Calculated properties

According to HSE06 hybrid DFT, the Ti-Sr pair (Ti_Hf–Sr_Hf) in polar orthorhombic HfO₂ (No. 29) (remark: the host may rearrange around Sr_Hf–Ti_Hf(+2)) has a total spin moment for q = +2 of 2 Bohr magnetons.